Calculated properties

1. Hg<sub>3</sub>Sb<sub>2</sub>BrCl (#1): r2SCAN0 calculated band gap 1.27 eV
2. Pt<sub>2</sub>Nb (#71): hybrid DFT (HSE06) (remark: without LO-TO splitting) highest zone-center phonon frequency 200 cm⁻¹